First-principles data

## alpha-CoI2 in P-3m1
DFT-r2SCAN results
remark: in its own antiferromagnetic order
net magnetic moment μ: 0.00 μB per atom